DFT results

MnFe2Pd in Immm was studied in DFT-r2SCAN, where its volume per atom equals 13.5 Å³/atom.

Ba3Ni2O5 in Immm was studied in r²SCAN+U, where its volume per atom equals 15.7 Å³/atom.

MnNb2N3 in C2/m was studied in DFT-r2SCAN, where its volume per atom equals 10.6 Å³/atom.

niobium chromium gallium carbide (Nb$_{12}$CrGa$_5$C$_6$) in Amm2 was studied in DFT-r2SCAN, where its volume per atom equals 14.5 Å³/atom.